Simulation summary

DFT-LDA gives In4GaBAs6 in Pm (remark: doubtful: the cell and its end members may not have kept one structure) an E_mix (ref. In₅BAs₆ and Ga₅BAs₆, both Pm) of 9.286 meV per atom. DFT-LDA gives InGa₄BAs₆ in #6 (remark: doubtful: the cell and its end members may not have kept one structure) an E_mix (ref. In₅BAs₆ and Ga₅BAs₆, both Pm) of 11.26 meV per atom.